Q: What does DFT-PBE give for rhombohedral Mg3ZnO4 in #160 (+1% (0001) biaxial strain)?
A: The out-of-plane strain ε_⊥ for the (0001) orientation is -0.361 %.

Task: estimate the DFT-PBE result for trigonal neodymium oxyselenide (Nd2O2Se) in #164 (-1% (0001) biaxial strain).
Answer: out-of-plane strain ε_⊥ for the (0001) orientation 0.746 %

Task: estimate the PBE+D3(BJ) result for hexagonal MoReS2Se2 in #187 (+2.4% (0001) biaxial strain).
Answer: out-of-plane strain ε_⊥ for the (0001) orientation -2.010 %

Task: estimate the PBE+D3(BJ) result for trigonal WNbS2Se2 in #156 (+1.5% (0001) biaxial strain).
Answer: out-of-plane strain ε_⊥ for the (0001) orientation -0.429 %

Task: estimate the DFT-PBEsol result for rhombohedral MgB2ZrO6 in #148 (-0.75% (0001) biaxial strain).
Answer: out-of-plane strain ε_⊥ for the (0001) orientation 0.694 %

Task: estimate the DFT (LDA) result for trigonal InAlN2 in #156 (+1.5% (0001) biaxial strain).
Answer: out-of-plane strain ε_⊥ for the (0001) orientation -0.906 %

Q: What does DFT-PBE give for wurtzite CuCl in P63mc (-1% biaxial strain in the (0001) plane)?
A: The out-of-plane strain ε_⊥ for the (0001) orientation is 1.079 %.

Task: estimate the DFT-PBE result for rhombohedral Ga7PAs6 in #160 (-1.2% (0001) biaxial strain).
Answer: out-of-plane strain ε_⊥ for the (0001) orientation 0.502 %

Task: estimate the r2SCAN+D3(BJ) result for trigonal W2SSeTe2 in #156 (+1.5% (0001) biaxial strain).
Answer: out-of-plane strain ε_⊥ for the (0001) orientation -0.644 %

Q: What does PBE+D3(BJ) give for InGa3Te2Se2 in P3m1 (-4.5% biaxial strain in the (0001) plane)?
A: The out-of-plane strain ε_⊥ for the (0001) orientation is 3.208 %.

Q: What does DFT-PBE give for trigonal Co3Ag2Cu in #156 (-1.6% (0001) biaxial strain)?
A: The out-of-plane strain ε_⊥ for the (0001) orientation is 1.223 %.

Task: estimate the DFT-PBEsol result for GeSiC2 in P3m1 (+1% biaxial strain in the (0001) plane).
Answer: out-of-plane strain ε_⊥ for the (0001) orientation -0.213 %